First-principles data

compound & system & theory & remark & O 1s binding energy shift without final-state effects, relative to the O average in the defect-free film [eV] & defect-induced initial-state shift in the O 1s binding energy of the same atom [eV] \\
\hline
a-In–Ga–Zn–O with cation ratio In:Ga:Zn = 4:2:3 & O atom (bonded to 2 In and 2 Ga; 3.48 Å from the defect) at an O vacancy holding one H (charge -1; as H on metal; the missing O was bonded to 3 In and 1 Zn; nearest metals In at 2.2 Å, In at 2.2 Å, Zn at 2.3 Å, In at 2.3 Å and Ga at 3.2 Å) & r2SCAN & not checked against measurements; a learned potential made the glass; it may ionize in a larger cell; metals trap two of the electrons, and in HSE06 such forms are almost never as stable as charge +1; without the cell's charged background, about 0.2 eV higher per unit of positive charge; with the core hole its sign may differ & 0.92 & 0.10 \\
a-InGaZnO$_{4}$ at a low density of 5.24 g/cm³ & O atom (bonded to 1 In and 2 Zn; 3.76 Å from the defect) at an O vacancy (charge +2; the missing O was bonded to 1 In, 1 Ga and 1 Zn; nearest metals In at 2.6 Å, Zn at 2.9 Å and Zn at 3.4 Å) & r2SCAN & not checked against measurements; a learned potential made the glass; includes a lasting rearrangement of the glass; without the cell's charged background, about 0.2 eV higher per unit of positive charge; with the core hole its sign may differ & 0.05 & 0.42 \\
amorphous gallium zinc oxide with an atomic Ga:Zn ratio of 1:2 & O atom (bonded to 2 Ga and 1 Zn; 3.39 Å from the defect) at an O vacancy holding one H (charge -1; as H on metal; the missing O was bonded to 2 Ga and 1 Zn; nearest metals Ga at 1.6 Å, Ga at 1.7 Å, Zn at 2.1 Å, Zn at 2.6 Å and Zn at 3.5 Å) & r2SCAN & not checked against measurements; a learned potential made the glass; metals trap two of the electrons, and in HSE06 such forms are almost never as stable as charge +1; without the cell's charged background, about 0.2 eV higher per unit of positive charge; with the core hole its sign may differ & -0.03 & 0.19 \\
a-In–Ga–Zn–O with cation ratio In:Ga:Zn = 10:1:1 & O atom (bonded to 2 In and 1 Zn; to 3 In without the defect; 3.55 Å from the defect) at interstitial H (charge -1; as a hydroxyl; nearest metals In at 2.4 Å, In at 2.5 Å, In at 2.6 Å, In at 2.7 Å and In at 2.9 Å) & r2SCAN & not checked against measurements; a learned potential made the glass; the structure isn't a minimum in HSE06; it may ionize in a larger cell; metals trap two of the electrons, and in HSE06 such forms are almost never as stable as charge +1; includes a lasting rearrangement of the glass; without the cell's charged background, about 0.2 eV higher per unit of positive charge; with the core hole its sign may differ & -0.07 & 0.30 \\